LDA run on TaRu2Al(110) surface (No. 123), 4.4 Å thick layer finished: average DOS within approximately ±0.2 eV of the Fermi level = 0.938 states/eV per atom
revPBE run on ZrTiSi4 (Amm2), (010) surface, 5.4 Å film finished: average DOS within approximately ±0.2 eV of the Fermi level = 0.785 states/eV per atom
rSCAN run on cadmium dichloride (CdCl2) (No. 58), (001) face, 9.7 Å thick layer finished: ionization potential (IP) = 7.72 eV
PBEsol run on ordered Hf0.5Ti0.5O2 (No. 5) finished: a = 5.515 Å, b lattice parameter = 5.524 Å, cell length c = 5.680 Å, conventional-cell β = 118.4 degrees
LDA run on ordered W0.2Mo0.8 (No. 87) finished: volume = 15.1 Å³ per atom
PBEsol run on SrCu2S2 (I4/mmm), neutral H interstitial, 45-atom cell, from the pure elements finished: E_f = 1.51 eV
LDA run on RhCuAl4(100) surface (No. 97), 11.9 Å thick layer finished: average DOS within approximately ±0.2 eV of the Fermi level = 0.448 states/eV per atom
HSE06 run on Ge4H, 2D sheet finished: ionization potential (IP) = 4.71 eV